First-principles data

PtHf2Si (Amm2, No. 38) by rev-vdW-DF2 → formation energy -0.9 eV/atom